- SrPdTeO6 (P312): r2SCAN+rVV10 bulk modulus 109 GPa
- ordered Mg0.75Hg0.25S (P-43m): r2SCAN+rVV10 bulk modulus 61 GPa
- B2 osmium monosilicide: r2SCAN meta-GGA bulk modulus 319 GPa
- NbNiB2 (Pnma): r2SCAN meta-GGA bulk modulus 286 GPa
- Fe3GaGe2 (P6/mmm): r2SCAN meta-GGA bulk modulus 128 GPa
- Chevrel-phase Mo3Te4: r2SCAN+rVV10 bulk modulus 43 GPa
- Na2MgTl (P6_3/mmc): r2SCAN meta-GGA bulk modulus 19 GPa
- Zr10Ga3Bi3 (P-62m): r2SCAN meta-GGA bulk modulus 111 GPa
- KAlF4 (P21/m): r2SCAN meta-GGA bulk modulus 46 GPa
- Cu2Nb2O7 (P-1): r2SCAN+U bulk modulus 75 GPa
- Zr3NbC4 (Cmmm): r2SCAN meta-GGA bulk modulus 251 GPa
- SrTa4O11 (P6322): r2SCAN+rVV10 bulk modulus 189 GPa